First-principles data

When the etch step HBr(g) → Br (on 3 Pt) + H (on 1 Pt) (HBr breaking its H-Br bond) on clean Pt(111) slab (1.07 nm² slab cell) is calculated with RPBE//r2SCAN+rVV10 (remark: not checked against measurements; its electronic state is in doubt), the reaction energy referenced to the separated reactants is -0.68 eV.
We ran RPBE//rev-vdW-DF2 on Al(CH3)2(a) + MoF6(a) → Al(CH3)2F(a) + MoF5(a) on a Mo(110) surface (remark: this method puts whole depositions too far uphill; an adsorbed state has a lower form, perhaps behind a barrier; a pose with a barely broken bond is lower) and found that its reaction energy with each species adsorbed separately is -2.04 eV.
When the dissociation of adsorbed N2H4 into adsorbed NH2NH and H on Mo/N-terminated β-Mo2N(001) is calculated with RPBE//rev-vdW-DF2 (remark: not checked against measurements), the reaction energy with each species adsorbed separately is -0.48 eV.
When the conversion of adsorbed C2H5 and adsorbed oxygen into adsorbed C2H4 and adsorbed OH on Co(0001) is calculated with rev-vdW-DF2 (remark: not checked against measurements), the reaction energy with each species adsorbed separately is -0.04 eV.
We ran optB88-vdW//rev-vdW-DF2 on CH3O* → CH3* + O* on Ru(10-11) (remark: not checked against measurements) and found that its reaction energy with each species adsorbed separately is -0.86 eV.
When the reaction RhCl(CO)2* → RhCl(CO)* + CO* on Rh(111) is calculated with r2SCAN+rVV10//rev-vdW-DF2 (remark: this method puts whole depositions too far uphill; the slab's lower magnetic state isn't used), the reaction energy with each species adsorbed separately is -0.37 eV.
When the reaction RuCpEt(CO)2 → Ru(C5H5)(CO)2* + Et* (RuCpEt(CO)2 = dicarbonyl(cyclopentadienyl)(ethyl)ruthenium) on Cu native-oxide surrogate, Cu2O(100) with 5.6 bridging OH per square nanometer (in-plane cell area 1.43 nm²) is calculated with r2SCAN+rVV10 (remark: not checked against measurements; the path runs on past a lower product), the ΔE, separated reactants → adsorbed products is 0.29 eV.
We ran rev-vdW-DF2 on the reaction Ir(C2H5)(CO)3* → Ir(C2H4)(CO)3* + H* on Ir(111) (remark: this method puts whole depositions too far uphill; a ligand is bound by another atom than usual) and found that its reaction energy with each species adsorbed separately is -0.36 eV.